First-principles data

When ZnSe in No. 186 (constrained to the ZnS lattice) is calculated with GLLB-SC, the calculated direct band gap is 3.274 eV. As measured, unstrained ZnSe (wurtzite, P63mc) has a band gap of 2.8 eV.

When InBa2SbSe5 in No. 36 ((001) in-plane biaxial strain of +1.5%) is calculated with DFT-LDA, the calculated direct band gap is 1.061 eV.